Computed values

[SCAN] TaPd in P4/nmm, +0.8% uniaxial strain along [100]: V/N = 16 Å³ per atom
[PET-OMat-S (machine-learned potential)] scandium cobalt iridium boride ScCoIr2B2 in #66, biaxial ε∥ = -1%, (010) plane: energy relative to the unstrained structure = 3.550 meV per atom, half-trace of the in-plane stress tensor (compression negative) = -4.588 GPa
[DFT-r2SCAN] Li2CuSbS4 in #82: heat of formation = -0.8 eV per atom
[DFT-r2SCAN] KNaS in Pnma (remark: without LO-TO splitting): highest Γ-point phonon frequency = 340 cm-1
[DFT-r2SCAN] intermetallic ScAuAg in #107, under uniaxial strain of -1% in the [110] direction: V/N = 18 Å³ per atom
[DFT-HSE06] half-Heusler ScPdSb in F-43m, +1% biaxial strain in the (001) plane: calculated min. direct gap = 1.404 eV
[PET-OMAD-S+D3(BJ) (machine-learned potential)] Mo3S3Se2Te in P3m1: elastic stiffness coefficient c44 = 28.49 GPa, Voigt-Reuss-Hill Poisson ratio ν_VRH = 0.249
[DFT-PBEsol] Cu2TlAlS3Se in P1 (remark: without LO-TO splitting): highest Γ-point phonon frequency = 406 cm-1
[DFT-HSE06] Na2TaBiO6 in R3: volumetric mass density = 7.176 g/cm3, average nearest-neighbor distance = 2.057 Å, a-axis length = 5.562 Å, c = 13.78 Å, average distance from the Na site to its 3 nearest neighbors = 2.343 Å
[PET-OMAD-S (machine-learned potential)] B1 yttrium nitride, (001) in-plane biaxial strain of +1.5%, no out-of-plane cell relaxation: lowest Γ-point phonon frequency excluding acoustic modes (imaginary reported as negative) = 189.4 cm-1
[DFT-PBEsol] ordered ZnS0.25Se0.5Te0.25 in #121, under uniaxial strain of -3% in the [001] direction: energy relative to the unstrained structure = 3.008 meV per atom, σ (uniaxial, tension positive) = -1.358 GPa
[DFT-r2SCAN] NbV2C2 in R-3m: (ρλ)_c = 9.922 10⁻¹⁶ Ω m²
[vdW-DF3-opt2] CaGeTe2 in #123: electron effective mass m* = 0.10 m0
[DFT (LDA)] Ti2CuAl3 in R-3m, +0.75% biaxial strain in the (11-20) plane: net magnetic moment μ = 0.0 μ_B/atom
[PET-OMAD-S+D3(BJ) (machine-learned potential)] ordered Cd0.5Mg0.5S0.5Te0.5 in #25: V/N = 27 Å³ per atom
[PET-MAD-S 1.6 (machine-learned potential)] cesium scandium oxide CsScO2 in #166 (remark: without LO-TO splitting): highest Γ-point phonon frequency = 489 cm-1